Task: estimate the r²SCAN result for B at the coincidence interface of Ru(0001) with β-Si3N4(0001) (one solute atom per 1.58 nm², matched at 25:3 surface cells, rotated by 30°, Si3N4 strained by 2.6% and 2.6%) (remark: not checked against measurements; an idealized interface, with no sites tried inside the Si3N4; a lower, rearranged form isn't counted; the fracture surfaces are metastable; includes a transfer of charge that parted faces wouldn't have).
Answer: free-surface segregation energy from an interstitial site in bulk Ru (negative if bound) (solute on the Si3N4 fracture surface) -1.29 eV